formula & symmetry & theory & result \\
\hline
HfRuAl & P-62m & r²SCAN & occupation n_5d per Hf atom 2.9; centroid of the occupied Hf 5d PDOS (EF = 0) -2.46 eV; occupation n_4d per Ru atom 7.5; centroid of the occupied Ru 4d PDOS (EF = 0) -2.41 eV; occupation n_3p per Al atom 2.1; centroid of the occupied Al 3p PDOS (EF = 0) -3.08 eV \\
Ba2PtZn7 & No. 115 & r²SCAN & average Bader volume per Ba atom 26.2 Å3; average Bader volume per Pt atom 26.3 Å3; average Bader volume per Zn atom 19.6 Å3 \\